Calculated properties

Pt-for-Ru substitution in amorphous Ru72B28 (mean across local environments, one per site) was studied in DFT-r2SCAN (remark: this method missed its lab check; a learned potential made the glass; some hops differ from the host atom's; sites were chosen for an easy hop of the host's atom), where its ΔQ relative to Ru self-diffusion (ΔE_m − E_b, vacancy mechanism, E_b > 0 for attraction) equals -0.52 eV.

Within RPBE on r²SCAN geometries, Li on Ru's site in amorphous Ru50Ti50 (mean over sites) (remark: the same calculation in r2SCAN missed its lab check; a learned potential made the glass; only 2 sites gave a value; sites were chosen for an easy hop of the host's atom) is found to have a ΔQ relative to Ru self-diffusion (ΔE_m − E_b, vacancy mechanism, E_b > 0 for attraction) of -0.07 eV.

P-for-Ru substitution in amorphous Ru50Ti50 (mean across local environments, one per site) was studied in DFT-r2SCAN (remark: this method missed its lab check; a learned potential made the glass; sites were chosen for an easy hop of the host's atom), where its ΔQ relative to Ru self-diffusion (ΔE_m − E_b, vacancy mechanism, E_b > 0 for attraction) equals -0.36 eV.

Within DFT-r2SCAN, Ga-for-Ru substitution in amorphous Ru80P20 (mean across local environments, one per site) (remark: this method missed its lab check; a learned potential made the glass; some hops end in hardly any well; sites were chosen for an easy hop of the host's atom) is found to have a ΔQ relative to Ru self-diffusion (ΔE_m − E_b, vacancy mechanism, E_b > 0 for attraction) of -0.81 eV.